Computed values

Task: estimate the HSE06 hybrid DFT result for orthorhombic La3GaO6 [Cmc2_1].
Answer: theoretical least direct gap 5.62 eV